Computed values

Formula  Symmetry  Functional  Result
MgPd2Te  P4/mmm  r²SCAN  electrons per atom (filled shells, Pd 4d) 9.5; band centre from the Fermi level (filled shells, Pd 4d) -2.96 eV; electrons per atom (filled shells, Te 5s) 1.8; band centre from the Fermi level (filled shells, Te 5s) -12.42 eV; electrons per atom (filled shells, Te 5p) 4.4; band centre from the Fermi level (filled shells, Te 5p) -4.72 eV
tetragonal ordered Ti2Ge0.5Si0.5  P4/mcc  r²SCAN  electrons per atom (filled shells, Si 3p) 3.1; band centre from the Fermi level (filled shells, Si 3p) -3.36 eV
β-Al12Mg17  -  r²SCAN  electrons per atom (filled shells, Al 3p) 3.0; band centre from the Fermi level (filled shells, Al 3p) -3.23 eV
tetragonal Al5Ni4Rh  P4/mmm  r²SCAN  electrons per atom (filled shells, Ni 3d) 9.0; band centre from the Fermi level (filled shells, Ni 3d) -2.41 eV; electrons per atom (filled shells, Rh 4d) 8.5; band centre from the Fermi level (filled shells, Rh 4d) -3.44 eV; electrons per atom (filled shells, Al 3p) 2.3; band centre from the Fermi level (filled shells, Al 3p) -4.60 eV
monoclinic Rb3Se4U  P2/c  r2SCAN+rVV10  electrons per atom (filled shells, Rb 4p) 6.0; band centre from the valence band top (filled shells, Rb 4p) -10.36 eV; electrons per atom (filled shells, U 6d) 2.6; electrons per atom (filled shells, U 5f) 2.8; band centre from the valence band top (filled shells, U 5f) -0.58 eV; electrons per atom (filled shells, Se 4p) 4.7
monoclinic CuGa17Zn11  Cm  r²SCAN  electrons per atom (filled shells, Cu 3d) 9.7; band centre from the Fermi level (filled shells, Cu 3d) -3.75 eV; electrons per atom (filled shells, Zn 3d) 9.9; band centre from the Fermi level (filled shells, Zn 3d) -7.96 eV; electrons per atom (filled shells, Ga 4s) 1.4; band centre from the Fermi level (filled shells, Ga 4s) -5.83 eV
tetragonal Ga2RuTi2  P4/mbm  r²SCAN  electrons per atom (filled shells, Ga 4p) 2.4; band centre from the Fermi level (filled shells, Ga 4p) -3.19 eV
tetragonal AgCa2Ge4Pt3  P-4m2  r²SCAN  electrons per atom (filled shells, Ge 4p) 3.1; band centre from the Fermi level (filled shells, Ge 4p) -3.62 eV
orthorhombic CsHO5Si2  Pnma  r²SCAN  electrons per atom (filled shells, Cs 5p) 6.0; band centre from the valence band top (filled shells, Cs 5p) -5.68 eV; electrons per atom (filled shells, H 1s) 0.4; band centre from the valence band top (filled shells, H 1s) -5.88 eV; electrons per atom (filled shells, Si 3p) 0.9; band centre from the valence band top (filled shells, Si 3p) -4.59 eV
Sc3MgN  Cm  r²SCAN  electrons per atom (filled shells, Sc 3d) 1.8; band centre from the Fermi level (filled shells, Sc 3d) -1.57 eV; electrons per atom (filled shells, N 2p) 4.2; band centre from the Fermi level (filled shells, N 2p) -4.29 eV
tetragonal CrPd14Sn  P4/mmm  r²SCAN  electrons per atom (filled shells, Sn 5p) 2.5; band centre from the Fermi level (filled shells, Sn 5p) -4.34 eV
rhombohedral CPtTa2  R-3m  r²SCAN  electrons per atom (filled shells, Ta 5d) 3.8; band centre from the Fermi level (filled shells, Ta 5d) -3.80 eV; electrons per atom (filled shells, Pt 5d) 8.9; band centre from the Fermi level (filled shells, Pt 5d) -3.75 eV; electrons per atom (filled shells, C 2p) 3.3; band centre from the Fermi level (filled shells, C 2p) -5.32 eV
Rb2CuI3  C2/c  r2SCAN+rVV10  electrons per atom (filled shells, Rb 4p) 6.0; band centre from the valence band top (filled shells, Rb 4p) -11.01 eV; electrons per atom (filled shells, Cu 3d) 9.9; band centre from the valence band top (filled shells, Cu 3d) -1.00 eV; electrons per atom (filled shells, I 5p) 5.6; band centre from the valence band top (filled shells, I 5p) -2.34 eV
rhombohedral Ag6AlBa2Mg  R-3m  r²SCAN  electrons per atom (filled shells, Ba 5p) 6.0; band centre from the Fermi level (filled shells, Ba 5p) -14.41 eV; electrons per atom (filled shells, Ag 4d) 9.9; band centre from the Fermi level (filled shells, Ag 4d) -5.07 eV; electrons per atom (filled shells, Al 3p) 3.0; band centre from the Fermi level (filled shells, Al 3p) -2.47 eV
orthorhombic Ge2LaY  Pmc21  r²SCAN  electrons per atom (filled shells, La 5d) 2.3; band centre from the Fermi level (filled shells, La 5d) -2.08 eV; electrons per atom (filled shells, La 4f) 0.1; band centre from the Fermi level (filled shells, La 4f) -1.71 eV; electrons per atom (filled shells, Y 4d) 2.0; band centre from the Fermi level (filled shells, Y 4d) -1.87 eV
La2Pd2Al  C2/c  r²SCAN  electrons per atom (filled shells, La 5d) 2.1; band centre from the Fermi level (filled shells, La 5d) -2.18 eV; electrons per atom (filled shells, La 4f) 0.2; band centre from the Fermi level (filled shells, La 4f) -1.96 eV; electrons per atom (filled shells, Pd 4d) 9.2; band centre from the Fermi level (filled shells, Pd 4d) -3.50 eV